Computed values

| Compound | Space group | System | Functional | Remark | Result |
|---|---|---|---|---|---|
| beta-gallia | #12 | gold incorporated on the gallium sublattice (AuGa), charge -2, on the Ga site with 6 O at 1.94 to 2.07 Å, atom: O with 2 Ga at 1.86 to 1.88 Å and 1 Au at 2.04 Å, 2.0 Å from the defect | r2SCAN ΔSCF | such values missed their lab check | O 1s BE shift referenced to the same crystallographic site in the pristine host -0.96 eV; O 1s core-level binding energy shift relative to the average over O sites in the perfect crystal -1.19 eV; initial-state contribution to the O 1s core-level shift relative to the same site in the perfect crystal -0.63 eV; final-state contribution to the O 1s core-level shift relative to the same site in the perfect crystal -0.33 eV |
| monoclinic HfO2(001) on amorphous SiO2 | - | O atom (bonded to 1 Si at 1.60 Å and 1 Hf at 2.00 Å with an angle of 129°; 8.1 Å from the defect's centre; 0.9 Å into the amorphous SiO2 from the other interface) at interstitial H (charge -1; 4.7 Å into the amorphous SiO2 from the interface) in a stack | PBEsol ΔSCF on HSE06 geometries | atoms' shifts narrowly missed their lab check; one small model of the interface | O 1s core-level shift relative to the same atom in the defect-free structure -0.25 eV; ΔE_B^initial(O 1s) vs. the same atom without the defect -0.24 eV; O 1s chemical shift due to final-state effects, relative to the same atom in the defect-free system -0.01 eV |
| nitrided SiO2/Si0.75Ge0.25(110) (strained to Si) | - | O atom (bonded to 2 Si at 1.61 to 1.64 Å with an angle of 159°; 3.1 Å from the defect's centre; 0.7 Å into the amorphous SiO2 from the interface) at a Si dangling bond (backed by two Si and one Ge) (charge 0; spin moment 1 μB; 0.7 Å into the Si0.75Ge0.25 from the interface) in a stack | r2SCAN ΔSCF on HSE06 geometries | atoms' shifts narrowly missed their lab check; one small model of the interface; the mean of any spin-split line | O 1s core-level shift relative to the same atom in the defect-free structure -0.02 eV |
| monoclinic HfO2(010) between Mo(110) electrodes with 5.6 more O per nm² | - | O atom (bonded to 3 Hf at 2.04 to 2.13 Å; 2.6 Å from the defect's centre; 3.8 Å into the monoclinic HfO2(010) from the electrode's outer plane) at interstitial H (1.6 Å into the monoclinic HfO2(010) from the electrode's outer plane) in a stack | PBEsol ΔSCF on r2SCAN geometries | atoms' shifts narrowly missed their lab check; one small model of the interface; the shift's zero is unsure by a few tenths of an eV | O 1s binding energy shift referenced to the average in defect-free monoclinic HfO2(010) at 3–5.5 Å from the metal -0.38 eV; O 1s initial-state BE shift relative to the average for atoms between 3 and 5.5 Å from the metal in pristine monoclinic HfO2(010) -0.36 eV; final-state term of ΔE_B(O 1s) relative to the mean E_B at 3–5.5 Å from the metal in defect-free monoclinic HfO2(010) -0.02 eV |
| SiO2 on Si3N4 | - | O atom (bonded to 3 Si at 1.76 to 1.83 Å; 4.3 Å from the defect's centre; 1.6 Å into the amorphous SiO2 from the interface) at an O vacancy (charge +2; 0.2 Å into the amorphous SiO2 from the interface) in a stack | r2SCAN ΔSCF on HSE06 geometries | atoms' shifts narrowly missed their lab check; one small model of the interface; the defect has rebonded away from its first site | O 1s core-level shift relative to the same atom in the defect-free structure 2.70 eV |
| amorphous indium gallium zinc oxide with an atomic ratio of In:Ga:Zn = 5:1:6 | - | O atom (neighbours Zn at 2.01 Å (which has 4 O), In at 2.09 Å (4 O), In at 2.24 Å (5 O), In at 2.28 Å (6 O); 2.61 Å from the defect) at an O vacancy (charge 0; the missing O was bonded to 3 In and 1 Zn; nearest metals Zn at 1.6 Å, In at 2.1 Å, In at 2.3 Å, In at 2.8 Å and In at 2.9 Å) | LAK ΔSCF on r2SCAN geometries | not checked against measurements; a learned potential made the glass | O 1s chemical shift in binding energy, referenced to the average of all O sites in the defect-free film 0.43 eV |
| amorphous In-Zn oxide (In:Zn = 5:1) | - | hydroxyl's O at an O vacancy holding two H (charge +2) | LAK ΔSCF on r2SCAN geometries | a learned potential made the glass; without the cell's charged background, about 0.2 eV higher per unit of positive charge; some sites include a lasting rearrangement of the glass | average O 1s binding energy shift of 7 sites with respect to the O average in the defect-free film 1.71 eV; O 1s BE shift vs. the defect-free film's O mean (lowest of 7 sites) 1.35 eV; XPS binding-energy shift of O 1s from the oxygen average in the defect-free film (highest value among 7 sites) 2.02 eV |
| a-In-Ga-O (cation ratio In:Ga = 3:1) | - | O atom (of a hydroxyl; neighbours In at 2.20 Å (which has 5 O), In at 2.24 Å (6 O), In at 2.27 Å (6 O); H at 1.017 Å; 1.02 Å from the defect) at an O vacancy holding two H (charge +2; as one H on metal and a hydroxyl; the missing O was bonded to 4 In; nearest metals In at 2.2 Å, In at 2.2 Å, In at 2.2 Å, In at 2.7 Å and In at 3.8 Å) | LAK ΔSCF on r2SCAN geometries | a learned potential made the glass; without the cell's charged background, about 0.2 eV higher per unit of positive charge | O 1s chemical shift in binding energy, referenced to the average of all O sites in the defect-free film 1.26 eV |